When a Ga atom (bonded to 5 O; 3.93 Å from the defect) at an O vacancy holding one H (charge +1; as H on metal; the missing O was bonded to 2 In and 2 Zn; nearest metals In at 2.0 Å, Zn at 2.2 Å, Zn at 2.2 Å, In at 2.6 Å and Zn at 3.2 Å) in amorphous-phase InGaZnO4 is calculated with r²SCAN (remark: such values missed their lab check; a learned potential made the glass), the quadrupole coupling C_Q of ⁷¹Ga is 16.2 MHz and the field-gradient asymmetry η is 0.46.